Calculated properties

According to r2SCAN with HSE06 band edges + a polaron self-interaction correction, Li in an interstitial position in zirconia (Pca2_1) (optimal growth conditions for doping, Li at -0.6 eV on a chemical-potential scale where the pure element is 0) (remark: a lower state may be missing; not checked against measurements) has a formation energy with Fermi level at valence band top (charge 0) of 1.97 eV.
At the r2SCAN with HSE06 band edges level, Pt substituting for Si in sinoite (disilicon dinitride oxide) (at the chemical-potential limit giving the lowest formation energy, Δμ(Pt) = -0.31 eV, Δμ(Si) = -1.69 eV (elemental references)) (remark: not converged with the cell's size; an unsure finite-size correction; not checked against measurements) shows a formation energy with Fermi level at valence band top (charge -3) of 19.28 eV and a formation energy with Fermi level at valence band top (charge -4) of 24.99 eV.